Computed values

With r²SCAN on r²SCAN+rVV10 geometries, we obtain for a P atom (in ClP; bonded to Cl, and to 2 O of the surface) of the adsorbed product of the step O-H* + O-PCl2* → (O)2PCl* + HCl (earlier: PCl3 binds at O-H and loses Cl as HCl) on amorphous SiO2 with 4.1 OH per nm² (coverage 0.69 per nm²) (remark: one small patch, and a learned potential made the glass; the surface is metastable, as it has a lower form; the product may have lower forms) a net Bader charge of the phosphorus atom in the ground state of 2.09 e, a Q_Bader of P (final state, incl. core-hole charge) of 1.93 e and a gain in QTAIM electron population of the adsorbate due to the core hole (exaggerates the charge transfer) of 0.69.
With r²SCAN-D4/SMD//B3LYP-D4 with 12 explicit outer waters, we obtain for the ligand-exchange equilibrium [Sn(H3SiO4)(OH)3(H2O)2] + H4SiO4 ⇌ [Sn(H3SiO4)2(OH)2(H2O)2] + H2O in water (ligand, in any protonation state: silicate) (remark: not checked against measurements, and ωB97M-V/SMD's mean absolute error on binding constants is 2.5 log units) a log_10 K (25 °C) of 1.8.
With r²SCAN+rVV10, we obtain for wurtzite ZnO with Hf on 4.17% of the cation sites and compensating vacancies on 4.17% of the cation sites (stress-free, one quasi-random Zn44Hf2O48 cell, lowest unconstrained path found for polarization reversal in 48 formula units) a volume per cation at the transition state of 22.69 Å3, a transition-state c/a ratio of 1.324 and a calculated E_g (at the transition state) of 1.37 eV.
With rev-vdW-DF2, we obtain for an ordered monolayer of the carboxylic acid C12H24O3 (R-COOH → RCOO* + H*, R = 11-hydroxyundecyl, H* on a surface anion) on bare Cu2O(111) (4.84 molecules per nm², 3 per cell) (remark: this kind of calculation missed its lab check; such changes were mostly too negative; a non-stoichiometric surface may be more stable; not every molecule is bonded to the surface; protons moved, so the layer isn't quite the equation's product; includes a rearrangement of the surface) a ΔWF upon coating (vacuum-level offset, band bending not included) of -1.92 eV.
With HSE06 on r²SCAN geometries, we obtain for an O atom (bonded to 1 In and 2 Ga; 2.89 Å from the defect) at an O vacancy (charge 0; the missing O was bonded to 3 Ga; nearest metals Ga at 1.4 Å, Ga at 1.6 Å, Ga at 2.8 Å, Ga at 3.2 Å and Ga at 3.4 Å) in amorphous oxide of In and Ga in the atomic ratio 1:5 (remark: such values missed their lab check; a learned potential made the glass; the sign means little, as η is near 1) a ¹⁷O quadrupole coupling C_Q (eQV_zz/h) of 4.88 MHz.
With TASK on r²SCAN geometries, we obtain for 1.4×10²¹ cm⁻³ Si-doped GaAlAs2 (P-4m2 host, Ga-site dopant fraction 12.5%) (non-SOC calculation, ordered alloy host at its undoped r2SCAN lattice constants, periodic neutral impurity array) (remark: not checked against measurements) a band velocity at the Fermi surface normalized to the undoped band's (corrected for the dopant array's band folding) of 1, a spectral weight of the unfolded band at the Fermi surface of 88 %, a Si character of the band at the Fermi surface of 11 % and a replaced-atom character of the undoped band at the Fermi surface of 6.4 %.
With transition-state theory on r²SCAN+rVV10, we obtain for the ligand transfer F* + Al(C2H5)3 → C2H5* + AlF(C2H5)2, which hands C2H5 to a top Al atom (originally bonded to 6 F) on six-coordinate site of α-AlF3(01-12) (1.92 nm² slab cell) (remark: this method missed its lab check on barriers; a higher saddle may lie on the way; a lower path may exist; the products lie above the transition state) a log10 of the unimolecular rate constant in s⁻¹ at 150 °C, adsorbed state to transition state of -2.7, a log10 of the unimolecular rate constant in s⁻¹ at 250 °C, adsorbed state to transition state of 0.3 and a log10 of the unimolecular rate constant in s⁻¹ at 350 °C, adsorbed state to transition state of 2.3.
Calculations on the reaction CH3CH2I* → C2H5* + I* on Ru(0001) precovered with 9.8 CO per nm² (1.02 nm² cell) with RPBE//rev-vdW-DF2 (remark: the reactant is unbound in this method, so this means little) yield a forward activation barrier from the adsorbed reactant of 1.04 eV.